Simulation summary

1. SrNiIrSi2 [I-4m2], 193Ir Mössbauer spectrum: r²SCAN iridium quadrupole splitting Δ -1.33 mm/s, electric field gradient V_zz at Ir -8.65 ×10²¹ V/m², EFG asymmetry parameter η at the Ir site 0.00
2. ZnGaAlF6 [P312]: r²SCAN (remark: signs depend on the cell's orientation) r41 (electronic contribution) 0.00 pm/V, r22 (electronic contribution) -0.17 pm/V
3. Cu2MoO4 [Fddd]: GW (G0W0@r2SCAN) calculated minimum direct energy gap 2.69 eV, quasiparticle weight at the valence band maximum 0.67, Z factor at the conduction band edge 0.72, calculated band gap with SOC 2.67 eV, calculated lowest direct bandgap including spin-orbit interaction 2.68 eV
4. CsCl2 [I4/mmm]: r2SCAN+rVV10 shifted to the HSE06 gap V-number 6.2
5. In0.375Al0.4375Ga0.1875P/GaAs on GaAs(001): HSE06+SOC conduction-band offset (GaAs minus In0.375Al0.4375Ga0.1875P) -0.183 eV
6. Au3InGa7 [R-3c]: r²SCAN electric field gradient V_zz at Au 14.1 ×10²¹ V/m², EFG asymmetry parameter η at the Au site 0.69, size of the Au NMR quadrupolar coupling C_Q 186 MHz, position of the highest-frequency peak in the gold NQR spectrum 99.9 MHz
7. Na2Se2O7 [P-1], at 300 K: r²SCAN phonon frequency below which 90% of the heat is carried 347 cm-1
8. FeNiRh6 [P4/mmm]: r2SCAN+SOC Fe orbital moment for magnetization along the c axis 0.056 μB, orbital magnetic moment of iron with spins along the a axis 0.065 μB